Simulation summary

Zn₄Ag₃Rh [P4/mmm, no. 123] was studied in r2SCAN, where its rhodium 4d occupation number per atom equals 8.8, its normalized first moment of the occupied Rh 4d projected density of states about EF equals -2.36 eV, its silver 4d occupation number per atom equals 9.9, its normalized first moment of the occupied Ag 4d projected density of states about EF equals -5.44 eV, its zinc 3d occupation number per atom equals 10 and its normalized first moment of the occupied Zn 3d projected density of states about EF equals -7.65 eV.